1. amorphous Si3N4 surface with 4.3 NH2 nm⁻² and 4.3 NH nm⁻², bis(ethylcyclopentadienyl)ruthenium adsorbed on a full inhibitor layer of hexafluoroacetylacetone (enol) (bound by Hhfac + NH2* → C5HO2F6* + NH3; 1.7 per nm²), less one molecule per cell,, 1.16 nm² cell: optB88-vdW//r²SCAN+rVV10 (remark: not checked against measurements; one patch of a glass that a learned potential made; the slab has a lower form) energy change on adsorption of the intact molecule (negative if bound) -1.49 eV
2. InGaZnO4 (P2/m), Si on Ga's site next to a vacancy of In, Ga and Zn ordered in rows, charge -1, spin 1/2, on the In site with 6 O at a mean 2.19 Å, about C1 symmetry, nucleus: In with 6 O at 2.09 to 2.25 Å, 2.24 Å from the atom with the most spin: HSE06 (remark: the isotropic part lacks core polarization) indium-115 isotropic HFC constant -70.9 MHz, axial component of the ¹¹⁵In hyperfine tensor, (A∥ − a_iso)/2 -2.12 MHz
3. P2O5-SiO2 glass with an atomic ratio Si:P of 8:1 (model composition Si32P4O74), reaction Si-O + HBr → Si-Br + H-O of one molecule with one Si-O bond, at one 1.61 Å bond picked as typical, with the attacked Si bonded to 4 O, and the leaving O to 2 Si at an angle of 158° to the bond, in the product: r²SCAN+rVV10 (remark: the glass is a bond-switching model) Bader atomic charge Q of the attacked silicon centre 3.14 e, net Bader charge on the departing O -1.47 e, Bader effective charge of the Br atom originating from the molecule -0.67 e, net Bader charge on the transferring H 0.66 e
4. Pd2 Si2 Y1 (I4/mmm), r2SCAN structure: r²SCAN + Boltzmann transport with a constant relaxation time (remark: this method missed its lab check on Hall coefficients for a constant mean free path) ordinary low-field Hall coefficient RH for B ∥ a at 295 K (negative for electrons) 1.02 ×10⁻¹⁰ m³/C, ordinary weak-field Hall coefficient at 295 K with the field along the c axis (negative for electron-like carriers) -1.22 ×10⁻¹⁰ m³/C, direction-averaged ordinary low-field Hall coefficient RH at 295 K (negative for electrons) 0.270 ×10⁻¹⁰ m³/C
5. ZnEt2 adsorbed on amorphous Al2O3 with 7.2 OH per nm², coverage 0.45 per nm², intact: RPA+rSE@PBEsol//r²SCAN+rVV10 (remark: not checked against measurements; one small patch, and a learned potential made the glass; the surface is metastable, as it has a lower form; at best metastable, as a reacted form is lower in r2SCAN+rVV10) adsorption energy (negative if bound) -1.04 eV
6. Cu1 Ni2 Ti1 (Pmmn), (101) top surface, current along [010], single crystal with fully diffuse surfaces, with the a axis shorter than b: r²SCAN + a Boltzmann size-effect model (remark: not checked against measurements; its bulk resistivity comes from a calculation that missed its lab check) 295 K resistivity of a square nanowire, 5 nm × 5 nm cross-section 34.9 μΩ cm, 295 K resistivity of a square nanowire, 10 nm × 10 nm cross-section 23.5 μΩ cm, 295 K resistivity of a square nanowire, 20 nm × 20 nm cross-section 17.7 μΩ cm
7. a bilayer of α-In2Se3-type Ga2S3 (fourfold side up) on α-In2Se3-type Ga2S3 (fourfold side down) sliding from AbBcA BaCcB to AbBcA CbAaC stacking, sites lettered from the bottom, anions in capitals: rev-vdW-DF2 (remark: not checked against measurements; sensitive to the choice of valence shells) shear-type domain boundary energy (Frenkel-Kontorova) 0.690 eV/nm, tensile domain-wall energy per unit length in the FK model 1.267 eV/nm, tensile domain-wall width w from the Frenkel-Kontorova (FK) model 7.07 nm
8. reaction TeHBr(g) → TeBr(g) + H(g): CCSD(T)//ωB97X-D3(BJ) (remark: not checked against measurements) BDE at 0 K 2.55 eV